compound  space group  method  remark  result
ScAuO3  Cmmm  r²SCAN  -  hole effective mass (harmonic mean over directions) 2.072 m_0
GeLi2SSe2  Cmc2_1  HISS  doubtful  hole effective mass (harmonic mean over directions) 0.633 m_0
Cd6TeSe5  P31m  TM  -  hole effective mass (harmonic mean over directions) 0.235 m_0; alloy formation enthalpy from the P63mc parent compounds CdSe and CdTe 3.842 meV per atom
BaCa2O6Se  R-3  r²SCAN  doubtful  hole effective mass (harmonic mean over directions) 3.127 m_0